DFT results

According to r2SCAN on HSE06 geometries, the point defect Sc_Si in β-CSi (3C polytype, charge 0, spin 1/2, about C3v symmetry, nucleus: Si with 4 C at 1.88 Å, 4.53 Å from the atom with the most spin, mean of 3 alike) (remark: the isotropic part lacks core polarization) has an isotropic ²⁹Si hyperfine coupling a of -3.91 MHz and an axial ²⁹Si hyperfine coupling b (A∥ = a + 2b) of -1.77 MHz.

According to HSE06 on r2SCAN geometries, an O atom (bonded to 2 In and 1 Ga; to 2 In, 1 Ga and 1 Zn without the defect; 2.61 Å from the defect) at an O vacancy with one H 3.6 Å away (charge -1; as H on metal; the missing O was bonded to 2 In, 1 Ga and 1 Zn; the metals nearest to the vacant site are Zn at 1.8 Å, In at 1.8 Å, Zn at 2.5 Å, In at 2.7 Å and In at 3.5 Å) in non-crystalline In–Ga–Zn oxide with [In]:[Ga]:[Zn] = 4:1:1 (remark: such values missed their lab check; a learned potential made the glass; it may ionize in a larger cell; metals trap two of the electrons, and in HSE06 such forms are almost never as stable as charge +1) has a quadrupole coupling C_Q of ¹⁷O of 5.11 MHz.

At the rev-vdW-DF2 level, the reaction cyclo[C(CH3)(CHC(CH3)(O))OSi]* → SiC(CH3)(CHC(CH3)(O))(O)* on Rh(100) (remark: further bonds break past the saddle) shows a O-Si distance in the transition state (breaking bond) of 2.26 Å, a magnitude of the transition state's imaginary frequency (rigid slab) of 165 cm-1, a net Bader charge on the adsorbate in the transition state of 0.17 e and a zero-point correction to the forward barrier of -0.04 eV.

At the r2SCAN+rVV10 level, the reaction Si-O + H2S → Si-SH + H-O of one molecule with one Si-O bond in amorphous SiOCN with 11% H (modelled as Si40O40N18C10H14) (at one 1.62 Å bond picked as typical, with the attacked Si bonded to 3 O and 1 N, and the leaving O to 2 Si at an angle of 120° to the bond) (remark: this method missed its lab check on reaction energies; the glass is a bond-switching model; the attacked bond doesn't fully break) shows a reaction energy (from the free gas and the empty glass, negative if favourable) of 1.86 eV.

At the r2SCAN on r2SCAN+rVV10 geometries level, reacted Si2Cl6 (split into Cl5Si2 (on Al) and Cl (on Al)) on bare Al(111) (coverage 0.91 per nm²) (remark: other products may be lower) shows a work function with the adsorbate of 4.93 eV.

At the r2SCAN+rVV10 level, the reaction OH* + NH3 → NH2* + H2O (surface group's replacement) on SiO2(101) (α-cristobalite, 4.9 single silanols/nm²) (lateral cell size 1.63 nm²) (remark: not checked against measurements) shows an adsorption energy before reaction (negative if bound) of -0.73 eV, a reaction energy (from the separated reactants to the separated products) of 0.47 eV, a reaction energy (from the separated reactants to the separated products, at the best site found) of 0.41 eV, a reaction energy (from the separated reactants to the adsorbed products, before desorption) of -0.29 eV and a desorption energy of the gaseous product of 0.76 eV.

At the ωB97M-V/SMD//B3LYP-D4 level, the GeH(SiH3)2-SiH3 cluster model of SiGe at the second transition state of NH3-mediated Ge–Si bond hydrolysis in water (3 further explicit waters, etchant at 1 mol/L, direct path with no adduct; at this point: H transfer) shows an intrinsic atomic orbital charge on the central Ge of 0.46 e and an intrinsic atomic orbital charge on the leaving Si of 0.01 e.

At the r2SCAN on r2SCAN+rVV10 geometries level, a surface Zn atom (bonded to 4 O; 2.6 Å below the adsorbate-free surface's top heavy atom) beside the adsorbed product of the step O-Si(OEt)3* + H2O → O-Si(OH)(OEt)2* + EtOH (earlier: Si(OEt)4 binds at O-H and loses OEt as EtOH) on amorphous InGaZnO4 with 6.9 OH groups/nm² (0.86 nm⁻² coverage) (remark: one small patch, and a learned potential made the glass; the surface is metastable, as it has a lower form; the product may have lower forms) shows a Bader charge of Zn (ground state) of 1.30 e and a Bader charge of Zn (with the core hole, counting its charge) of 1.89 e.